Calculations on the (Li_Ga + S_O) complex in beta-Ga2O3 (charge +2, on the Ga site with 6 O at 1.94 to 2.07 Å and the O site with 4 Ga at 1.87 to 2.07 Å, atom: Li with 4 O at 1.78 to 2.12 Å, 1 S at 2.30 Å and 2 Ga at 2.58 Å, part of the defect) with DFT-r2SCAN yield a ground-state Bader charge of Li of 0.83 e.
With optB86b-vdW on r²SCAN geometries, we obtain for vacancy-assisted Rh migration in RuAl (space group Pm-3m, no. 221) (on the Ru sublattice, in a pair with one Ru vacancy) (remark: not checked against measurements) a solute–vacancy binding enthalpy at 0 K (positive when the pair is bound) of 0.05 eV.